First-principles data

orthorhombic Nb$_{3}$HfO$_{8}$ (Pmmm) by SevenNet-l3i5 (machine-learned potential) => shear modulus (Hill average) 64.70 GPa, Young's modulus (Hill average) 177.1 GPa
Ag2Al3 (P-3m1), -3% uniaxial strain along [0001] by r²SCAN+D4 => density of states within about 0.2 eV of the Fermi level 0.267 states/eV per atom
Ba2C (R-3m) by DFT-LDA => volume 31.6 Å³/atom
α-mercury(II) iodide (P4$_{2}$/nmc), (001) biaxial strain, ε = +2.4% by DFT-LDA (remark: doubtful) => mean electronic relative permittivity 6.873, long-wavelength refractive index (mean over directions) 2.622; vs measured: unstrained HgI2 (P42/nmc): refractive index 2.7 (at 589 nm, higher of two listed values)
tetragonal Al$_{3}$RuCoNi (P4mm) by PET-OMat-S (machine-learned potential) => shear modulus (Hill average) 95.23 GPa, Young's modulus (Hill average) 240.9 GPa, elastic constant C11 249.5 GPa, elastic constant C12 133.5 GPa, elastic constant C13 119.5 GPa, elastic constant C33 294.7 GPa
LuYAg6 (R-3m) by SevenNet-l3i5 (machine-learned potential) (remark: without LO-TO splitting) => top optical phonon 151 cm-1
2H-tungsten diselenide, (0001) biaxial strain, ε = +1% by DFT-LDA => lowest optical phonon at the zone centre (negative if imaginary) 24.26 cm⁻¹, mean electronic relative permittivity 12.98, long-wavelength refractive index (mean over directions) 3.603; vs measured: unstrained WSe2 (P63/mmc): refractive index 4.5 (at 589 nm, only one index listed)
orthorhombic tantalum(V) oxide (Ta$_{2}$O$_{5}$) (Cmmm), (001) biaxial strain, ε = -0.5% by rev-vdW-DF2 => hole mass (harmonic mean over directions) 2.011 m_e, energy relative to the unstrained cell 1.285 meV/atom, mean in-plane stress, positive in tension -3.017 GPa